Simulation summary

Task: estimate the r2SCAN+rVV10 result for GaAs(110) deposited on Ge(110).
Answer: work of separation 2.10 J/m², smallest cross-interface atomic separation 2.44 Å and interfacial dipole shift -0.143 eV

Task: estimate the r2SCAN+rVV10 result for Fm-3m TaC(100) on Pm-3m VIr3(110).
Answer: work of separation 3.77 J/m², smallest cross-interface atomic separation 2.11 Å and contact potential -1.01 eV